Calculated properties

r²SCAN run on La2Ni3AlGe4 (P-4m2) finished: interband imaginary permittivity ε″ at 0.5 eV = 43, interband imaginary permittivity ε″ at 0.75 eV = 27, interband imaginary permittivity ε″ at 1 eV = 22, interband imaginary permittivity ε″ at 1.25 eV = 18, interband imaginary permittivity ε″ at 1.5 eV = 16, interband imaginary permittivity ε″ at 2 eV = 15
r²SCAN run on Y3MgN (Pm-3m) finished: interband imaginary permittivity ε″ at 0.5 eV = 34, interband imaginary permittivity ε″ at 0.75 eV = 24, interband imaginary permittivity ε″ at 1 eV = 15, interband imaginary permittivity ε″ at 1.25 eV = 14, interband imaginary permittivity ε″ at 1.5 eV = 13, interband imaginary permittivity ε″ at 2 eV = 14
r²SCAN run on Co8Ga (I4/mmm) finished: interband imaginary permittivity ε″ at 0.5 eV = 128, interband imaginary permittivity ε″ at 0.75 eV = 56, interband imaginary permittivity ε″ at 1 eV = 40, interband imaginary permittivity ε″ at 1.25 eV = 28, interband imaginary permittivity ε″ at 1.5 eV = 26, interband imaginary permittivity ε″ at 2 eV = 21
r²SCAN+U run on CuSbTeO6 (P-31c) finished: interband imaginary permittivity ε″ at 0.5 eV = 0.87, interband imaginary permittivity ε″ at 0.75 eV = 1.1, interband imaginary permittivity ε″ at 1 eV = 1.3, interband imaginary permittivity ε″ at 1.25 eV = 1.7, interband imaginary permittivity ε″ at 1.5 eV = 1.7, interband imaginary permittivity ε″ at 2 eV = 1.8